First-principles data

compound, symmetry, system, method, remark, substitution energy [eV]
YScAlInN4, Cm, "O(N) (next to 2 Al, 1 In, 1 Sc and 2 Y), 1 out of 16", PBEsol, -, -2.28
SrPd3P, C2/m, "Au substituting for Pd (12-fold site), 1 in 18", WC, doubtful: it includes the strain energy of another functional's geometry, 0.46
LiLa2AuO2Te2, P-4m2, "S(O) (site 2 of 2), 1 out of 8", PBEsol, -, 3.72
SnGe4SSe4, R3m, "Pb substituting for Sn, 1 in 4", LDA, doubtful: it includes the strain energy of another functional's geometry, -0.10
tantalum nitride Ta2N, P-31m, "Mo(Ta), 1 out of 18", PBEsol, -, 0.96
BaSi7P10, P1, "Te(P) (site 3 of 10), 1 out of 20", HSE06, doubtful: it includes the strain energy of another functional's geometry, 1.63
FrCdCl3, Pm-3m, "Zn substituting for Cd, 1 in 8", r²SCAN+rVV10, -, 0.33
YNiIn2 intermetallic, Cmcm, "Zn(Ni), 1 out of 8", HSE06, -, 0.47
Ca2PtPd3Ga4 intermetallic, C222, "Si(Ga) (site 2 of 3), 1 out of 12", optB88-vdW, doubtful: it includes the strain energy of another functional's geometry, 0.29
1T-SnSe2, -, "B(Sn), 1 out of 9", LDA, doubtful: it includes the strain energy of another functional's geometry, 2.12
CuIn2S2Se2, C2, "As(Se), 1 out of 10", r2SCAN, -, 1.08
MgLa2Sn9, P4/mmm, "Ga substituting for Sn (site 3 of 4), 1 in 18", SevenNet-l3i5 (machine-learned potential), -, 0.13
Pd7Sn intermetallic, Fm-3m, "Al(Sn), 1 out of 4", MACE-MPA-0 (machine-learned potential), -, -0.57
Nb14MoRh intermetallic, P4/mmm, "W(Nb) (site 1 of 5), 1 out of 28", BEEF-vdW, doubtful: it includes the strain energy of another functional's geometry, -0.04
NaHS, R3m, "P(S), 1 out of 12", PBEsol, -, 2.79
InAsO4, Cmcm, "Pb(In), 1 out of 8", r²SCAN+rVV10, -, 2.75